First-principles data

## oxygen vacancy with incorporated hydrogen near the interface between amorphous Al2O3 and the amorphous InGa3Zn2O8 beneath it, 5.2 Å into the amorphous Al2O3 from interface 1
hybrid DFT (HSE06) results
remark: one site in one model; a metastable level; the passivant doesn't stay bonded at the defect; this method missed its lab check
ε(+2/+1) − E_VBM, a-InGa3Zn2O8: 1.13 eV

## reaction CH3C(CH)OH* + O* → CH3C(C)OH* + OH* on the Ru(0001) surface
rev-vdW-DF2 results
length of the breaking C-H bond in the transition state: 1.47 Å
TS H···O distance (bond formation): 1.31 Å
rigid-slab imaginary frequency at the first-order saddle point, given as a positive number: 1491 cm^-1
q_Bader(ads) at the TS: -0.94 e
ΔZPE‡ (forward): -0.13 eV

## amorphous In-Zn oxide (In:Zn = 1:5), O atom (bonded to 1 In and 3 Zn; 3.08 Å from the defect) at an O vacancy holding one H (charge -1; as H on metal; the missing O was bonded to 4 Zn; nearest metals Zn at 1.8 Å, Zn at 1.9 Å, Zn at 2.1 Å, Zn at 2.7 Å and Zn at 3.1 Å)
LAK on r²SCAN geometries results
remark: such values missed their lab check; a learned potential made the glass; it may ionize in a larger cell; metals trap two of the electrons, and in HSE06 such forms are almost never as stable as charge +1
¹⁷O quadrupole coupling constant (C_Q): 5.34 MHz

## rock salt GaN with Sc on 37.5% of the cation sites, stress-free, one quasi-random Ga30Sc18N48 cell
r²SCAN+rVV10 results
remark: this method missed its lab check
ΔE vs. wurtzite (B4): 295.9 meV per formula unit

## gas-phase Rh(OH)3 fragmentation yielding Rh(OH)2 and OH
ωB97M-V//ωB97X-D3(BJ) results
remark: not checked against measurements; unsure, as CCSD(T) disagrees
bond dissociation energy (BDE) at 0 K: 2.53 eV

## F–Si(100)(2×1) with one Si–F bond per dimer atom, O atom (bonded to 2 Si of the surface) of reacted N2O (split into N2 (with no bond to the surface) and O (on Si)), coverage 0.85 per nm²
PBEsol ΔSCF on r²SCAN+rVV10 geometries results
remark: other products may be lower
O 1s core-electron binding energy (CEBE) from the adsorbate-free substrate's vacuum level on a scale anchored to one measured line: 537.83 eV

## w-Al0.67Sc0.33N:(Be,O) with Be substituting 4.17% of cations and O substituting 4.17% of anions, stress-free, one quasi-random Al30Sc16Be2N46O2 cell, lowest unconstrained path found for polarization reversal in 48 formula units
r²SCAN+rVV10 results
volume per cation site at the transition state: 23.17 Å3
c/a ratio at the transition state: 1.519
theoretical bandgap energy (at the transition state): 3.31 eV

## shorted FeCAP made of (111)-oriented Pca21 Hf0.5Zr0.5O2 and Ru(0001) electrodes, 6 cation planes thick, ordered alloy, hcp Ru strained to fit the film, abrupt single-domain model, polarization counted from cubic fluorite, with Si in place of all the outermost cations at its top interface
r²SCAN+rVV10 results
remark: not checked against measurements; such voltages were far off in lab checks, mostly with the wrong sign
built-in voltage Vbi (top minus bottom electron barrier, D = 0): 0.08 V

## H3PO4-mediated Si–N bond scission by water at the Si(NH2)2-NH unit of the Si(NH2)2NH(SiH2NH) ring (silicon nitride cluster model, aqueous phase), 3 further explicit waters, etchant at 1 mol/L, an alternative to the lowest path found, associative path
PBE0-D3(BJ)/SMD//B3LYP-D4 results
remark: this method missed its lab check; ωB97M-V's Si-N barriers are far below those from measured etch rates
Gibbs free energy barrier at 25 °C (largest rise from the reactants or any preceding minimum): 14.3 kJ/mol

## amorphous In-Ga-Zn-O (In:Ga:Zn = 2:2:1), O atom (of a hydroxyl; neighbours In at 2.17 Å (which has 6 O), In at 2.24 Å (6 O), In at 2.28 Å (6 O); H at 0.988 Å; 0.99 Å from the defect) at interstitial H (charge +1; as a hydroxyl; nearest metals In at 2.3 Å, Ga at 2.6 Å, In at 2.6 Å, In at 2.7 Å and Ga at 2.9 Å)
DFT (r2SCAN) results
remark: such values missed their lab check; a learned potential made the glass
¹⁷O quadrupole coupling constant (C_Q): -4.36 MHz
quadrupole asymmetry parameter η: 0.66

## gaseous Sb(NH2), name: amidoantimony
PBE0-D3(BJ)//ωB97X-D3(BJ) results
remark: not checked against measurements; a ground state's spin is unsure
ionization energy without geometry relaxation: 7.59 eV
adiabatic ionisation energy: 7.37 eV
vertical EA: 0.85 eV
adiabatic electron affinity (AEA): 0.92 eV

## the reaction SiI4* → SiI3* + I* on Si-terminated tetragonal MoSi2(112) precovered with 7.3 Si per nm², 1.24 nm² cell
RPBE//rev-vdW-DF2 results
remark: the search may have missed a lower arrangement of the layer; the reactant is unbound in this method, so this means little
activation energy from the adsorbed reactant: 0.59 eV